Computed values

[LAK on r²SCAN geometries] amorphous InGaZnO4 of low density (5.24 g/cm³), O atom (bonded to 1 In, 1 Ga and 2 Zn at 1.92 to 2.25 Å), defect-free, quenched sample 2 (remark: such values missed their lab check; a learned potential made the glass): C_Q (e²qQ/h) of ¹⁷O = 1.60 MHz
[LAK on r²SCAN geometries] amorphous In-Ga-Zn oxide (In:Ga:Zn = 3:1:2), O atom (bonded to 2 In and 1 Zn at 1.94 to 2.20 Å), defect-free, quenched sample 3 (remark: such values missed their lab check; a learned potential made the glass): C_Q (e²qQ/h) of ¹⁷O = 3.19 MHz
[LAK on r²SCAN geometries] amorphous multicomponent oxide with In, Ga and Zn cations in a mole ratio of 4:2:3, O atom (bonded to 2 Ga and 1 Zn; 1.50 Å from the defect) at interstitial H (charge +1; as a hydroxyl; nearest metals Zn at 2.5 Å, Zn at 2.5 Å, In at 2.5 Å, Ga at 2.8 Å and Ga at 2.8 Å) (remark: such values missed their lab check; a learned potential made the glass): C_Q (e²qQ/h) of ¹⁷O = 3.69 MHz
[HSE06 on r²SCAN geometries] amorphous multicomponent oxide with In, Ga and Zn cations in a mole ratio of 5:1:3, O atom (bonded to 3 In and 1 Zn at 1.97 to 2.31 Å), defect-free, quenched sample 3 (remark: such values missed their lab check; a learned potential made the glass): C_Q (e²qQ/h) of ¹⁷O = -1.87 MHz
[LAK on r²SCAN geometries] amorphous multicomponent oxide with In, Ga and Zn cations in a mole ratio of 5:1:6, O atom (bonded to 1 In, 1 Ga and 1 Zn; 3.86 Å from the defect) at an O vacancy (charge +2; the missing O was bonded to 2 In and 1 Ga; nearest metals In at 2.2 Å, Ga at 2.5 Å, Zn at 3.2 Å, Zn at 3.3 Å and In at 3.3 Å) (remark: such values missed their lab check; a learned potential made the glass; includes a lasting rearrangement of the glass): C_Q (e²qQ/h) of ¹⁷O = -4.72 MHz
[LAK on r²SCAN geometries] amorphous multicomponent oxide with In, Ga and Zn cations in a mole ratio of 1:3:2, O atom (bonded to 1 In and 2 Ga; 3.53 Å from the defect) at an O vacancy holding two H (charge 0; as two H on metals; the missing O was bonded to 1 Ga and 3 Zn; nearest metals Ga at 1.8 Å, Zn at 2.0 Å, Zn at 2.2 Å, Zn at 2.2 Å and Ga at 3.0 Å) (remark: such values missed their lab check; a learned potential made the glass): C_Q (e²qQ/h) of ¹⁷O = 5.09 MHz
[HSE06 on r²SCAN geometries] amorphous multicomponent oxide with In, Ga and Zn cations in a mole ratio of 10:1:1, O atom (bonded to 4 In; 3.74 Å from the defect) at interstitial H (charge +1; as a hydroxyl; nearest metals In at 2.6 Å, In at 2.6 Å, In at 3.0 Å, In at 3.1 Å and In at 3.2 Å) (remark: such values missed their lab check; a learned potential made the glass; includes a lasting rearrangement of the glass): C_Q (e²qQ/h) of ¹⁷O = 1.18 MHz
[r²SCAN] amorphous In-Ga-Zn oxide (In:Ga:Zn = 2:1:2), O atom (bonded to 2 In and 1 Ga at 1.82 to 2.11 Å), defect-free, quenched sample 2 (remark: such values missed their lab check; a learned potential made the glass): C_Q (e²qQ/h) of ¹⁷O = 5.03 MHz, quadrupolar asymmetry parameter η_Q = 0.13
[LAK on r²SCAN geometries] amorphous multicomponent oxide with In, Ga and Zn cations in a mole ratio of 2:2:1, O atom (of a hydroxyl; neighbours Ga at 2.01 Å (which has 5 O), In at 2.21 Å (7 O), In at 2.46 Å (6 O); H at 0.971 Å; 0.97 Å from the defect) at interstitial H (charge -1; as a hydroxyl; nearest metals Ga at 2.7 Å, Zn at 2.7 Å, In at 2.9 Å, In at 2.9 Å and In at 3.1 Å) (remark: such values missed their lab check; a learned potential made the glass; metals trap two of the electrons, and in HSE06 such forms are almost never as stable as charge +1): C_Q (e²qQ/h) of ¹⁷O = -7.08 MHz, quadrupolar asymmetry parameter η_Q = 0.50
[LAK on r²SCAN geometries] amorphous In-Ga-Zn oxide (In:Ga:Zn = 3:1:1), O atom (bonded to 2 In, 1 Ga and 1 Zn at 1.86 to 2.30 Å), defect-free, quenched sample 3 (remark: such values missed their lab check; a learned potential made the glass): C_Q (e²qQ/h) of ¹⁷O = -2.34 MHz
[HSE06 on r²SCAN geometries] amorphous multicomponent oxide with In, Ga and Zn cations in a mole ratio of 1:3:6, O atom (bonded to 1 In, 1 Ga and 2 Zn; 2.76 Å from the defect) at an O vacancy holding two H (charge 0; as two H on metals; the missing O was bonded to 1 Ga and 3 Zn; nearest metals Zn at 2.0 Å, Zn at 2.1 Å, Ga at 2.6 Å, Zn at 2.8 Å and Zn at 3.3 Å) (remark: such values missed their lab check; a learned potential made the glass): C_Q (e²qQ/h) of ¹⁷O = -2.79 MHz
[HSE06 on r²SCAN geometries] amorphous multicomponent oxide with In, Ga and Zn cations in a mole ratio of 1:2:1, O atom (bonded to 1 Ga and 2 Zn; to 1 Ga and 3 Zn without the defect; 2.41 Å from the defect) at interstitial H (charge +1; as a hydroxyl; nearest metals Zn at 2.3 Å, Ga at 2.5 Å, In at 2.7 Å, Zn at 2.8 Å and Ga at 3.0 Å) (remark: such values missed their lab check; a learned potential made the glass; includes a lasting rearrangement of the glass): C_Q (e²qQ/h) of ¹⁷O = 4.74 MHz